Calculated properties

- amorphous In-Ga-Zn oxide (In:Ga:Zn = 1:3:6), Ga atom (neighbours O at 1.91, 1.92 and 1.93 Å; H at 1.73 Å; nearest metal Zn at 2.61 Å; 1.73 Å from the defect) with the most spin in its sphere at an O vacancy holding one H (charge 0; as H on metal; the missing O was bonded to 2 Ga and 1 Zn; nearest metals Ga at 1.8 Å, Zn at 2.0 Å, Ga at 2.4 Å, Zn at 2.5 Å and Zn at 3.1 Å): HSE06 on r²SCAN geometries (remark: not checked against measurements; a learned potential made the glass; it may ionize in a larger cell; this method's Ga and In couplings were 30 to 70% too small in two measured radicals; the isotropic part lacks core polarization; this form is never the stable one in HSE06) a_iso for ⁶⁹Ga 1130 MHz, ⁶⁹Ga hyperfine tensor principal component with the smallest absolute value 1069 MHz, ⁶⁹Ga hyperfine coupling Ayy (intermediate-magnitude principal value) 1073 MHz, principal ⁶⁹Ga hyperfine coupling constant of largest magnitude 1249 MHz
- amorphous Ga₂O₃, Ga atom (neighbours O at 1.81, 1.87, 1.97 and 2.17 Å; nearest metal Ga at 2.98 Å; 1.86 Å from the defect) at an O vacancy (charge +1; the missing O was bonded to 3 Ga; nearest metals Ga at 1.7 Å, Ga at 1.9 Å, Ga at 2.5 Å, Ga at 3.0 Å and Ga at 3.5 Å): LAK on r²SCAN geometries (remark: not checked against measurements; a learned potential made the glass; the isotropic part lacks core polarization; this form is never the stable one in HSE06) a_iso for ⁶⁹Ga 602 MHz, ⁶⁹Ga hyperfine tensor principal component with the smallest absolute value 555 MHz, ⁶⁹Ga hyperfine coupling Ayy (intermediate-magnitude principal value) 559 MHz, principal ⁶⁹Ga hyperfine coupling constant of largest magnitude 692 MHz
- In-Ga-Zn oxide (amorphous, 2:3:1 metal atomic ratio), Ga atom (neighbours O at 1.86, 1.87 and 1.93 Å; nearest metal Ga at 3.04 Å; 1.7 Å from the defect) with the most spin in its sphere at an O vacancy (charge +1; the missing O was bonded to 1 In and 2 Ga; nearest metals Ga at 1.7 Å, In at 2.1 Å, Ga at 2.6 Å, Ga at 2.6 Å and Ga at 3.4 Å): DFT (r2SCAN) (remark: not checked against measurements; a learned potential made the glass; this method's Ga and In couplings were 30 to 70% too small in two measured radicals; the isotropic part lacks core polarization; this form is never the stable one in HSE06) a_iso for ⁶⁹Ga 2557 MHz, ⁶⁹Ga hyperfine tensor principal component with the smallest absolute value 2486 MHz, ⁶⁹Ga hyperfine coupling Ayy (intermediate-magnitude principal value) 2489 MHz, principal ⁶⁹Ga hyperfine coupling constant of largest magnitude 2698 MHz
- amorphous In-Ga-O with In:Ga = 1:5, Ga atom (neighbours O at 1.83, 1.83 and 1.85 Å; nearest metal Ga at 2.84 Å; 1.91 Å from the defect) with the most spin in its sphere at an O vacancy (charge +1; the missing O was bonded to 4 Ga; nearest metals Ga at 1.9 Å, Ga at 2.2 Å, Ga at 2.3 Å, Ga at 2.4 Å and Ga at 3.5 Å): HSE06 on r²SCAN geometries (remark: not checked against measurements; a learned potential made the glass; it may ionize in a larger cell; this method's Ga and In couplings were 30 to 70% too small in two measured radicals; the isotropic part lacks core polarization; this form is never the stable one in HSE06) a_iso for ⁶⁹Ga 1976 MHz, ⁶⁹Ga hyperfine tensor principal component with the smallest absolute value 1912 MHz, ⁶⁹Ga hyperfine coupling Ayy (intermediate-magnitude principal value) 1913 MHz, principal ⁶⁹Ga hyperfine coupling constant of largest magnitude 2103 MHz